Simulation summary

## Ba2Ga3Ge (barium gallium germanide) (P-6m2), neutral gallium-site vacancy (VGa), Ga-rich
r²SCAN+rVV10 results
E_f: 0.8 eV

## Hf6N5 (hafnium nitride) (C2/m), neutral nitrogen-site vacancy (VN), N-rich
r2SCAN results
E_f: 3.7 eV

## AgBiS2 (silver bismuth sulfide) (Pnma), neutral sulfur-site vacancy (VS), S-rich
r²SCAN+rVV10 results
E_f: 1.5 eV

## CuCd2GaTe4 (copper cadmium gallium telluride) (I-4), neutral copper-site vacancy (VCu), Cu-rich
r2SCAN results
E_f: 0.4 eV

## OsSbTe (P21/c), neutral tellurium-site vacancy (VTe), Te-rich
r²SCAN+rVV10 results
E_f: 4.5 eV

## Cs2Cd2O3 (cesium cadmium oxide) (P21/c), neutral cadmium-site vacancy (VCd), Cd-rich
r2SCAN results
E_f: 3.6 eV

## Fe4Co3Si3 (iron cobalt silicide) (R3m), neutral iron-site vacancy (VFe), Fe-rich
r2SCAN results
E_f: 0.8 eV

## Cu3Ta7O19 (copper tantalum oxide) (P63/m), neutral oxygen-site vacancy (VO), O-rich
r2SCAN results
E_f: 4.6 eV

## YRhO3 (Pnma), neutral O vacancy, O-rich
r2SCAN results
E_f: 3.9 eV

## Ba6Ni5O15 (R32), neutral O vacancy, O-rich
r2SCAN results
E_f: 1.2 eV

## trechmannite (AgAsS2), neutral sulfur-site vacancy (VS), S-rich
r2SCAN results
E_f: 1.5 eV

## CdSc2Se4 (cadmium scandium selenide) (Fd-3m), neutral cadmium-site vacancy (VCd), Cd-rich
r²SCAN+rVV10 results
E_f: 3.1 eV

## Nd-Ni-Al compound NdNi2Al3 (P6/mmm), neutral nickel-site vacancy (VNi), Ni-rich
r2SCAN results
E_f: 1.4 eV

## In4CdP4S (R3m), neutral sulfur-site vacancy (VS), S-rich
r²SCAN+rVV10 results
E_f: 3.0 eV

## TbPO4 (P21/c), neutral terbium-site vacancy (VTb), Tb-rich
r2SCAN results
E_f: 16.5 eV

## InSiTe3 (P-31m), neutral indium-site vacancy (VIn), In-rich
r²SCAN+rVV10 results
E_f: 3.1 eV